Computed values

1. non-crystalline HfO2 carrying 6.7 OH per nm² of surface, I atom (in I3Si; bonded to Si; one of 3 alike) of reacted SiI4 (split into I3Si (on O) and I (on Hf)), areal coverage of 0.84 per square nanometer: HSE06 ΔSCF on r²SCAN+rVV10 geometries (remark: not checked against measurements; one small patch, and a learned potential made the glass; other products may be lower) core-level I 3d5/2 binding-energy shift (relative to I bonded to Si in gaseous SiI4) -1.72 eV